Computed values

interstitial H in a-InGaZnO4 at a reduced density of 4.75 g/cm³, independent structural model 8 with 168 atoms
functional: DD-PBE0
remark: a learned potential made the glass; the activation energy is too high, to judge by measurements
percolation threshold energy for long-range hopping above the most stable site, charge state +1: 1.91 eV

amorphous indium gallium zinc oxide (In:Ga:Zn = 2:1:1 in atomic ratio) with interstitial hydrogen, independent structural model 4 with 171 atoms
functional: DFT-r2SCAN
remark: a learned potential made the glass; the activation energy is too high, to judge by measurements
percolation threshold energy for long-range hopping above the most stable site, charge state +1: 1.12 eV